Simulation summary

ωB97X-D3(BJ) predicts that gaseous Zr(OMe)4(NH3)⁺ (doublet, cation of: amminetetramethoxozirconium) has a maximum spin population on one MeO ligand (Hirshfeld) of 0.95 and a spin population on the ammine ligand from Hirshfeld analysis of 0.00.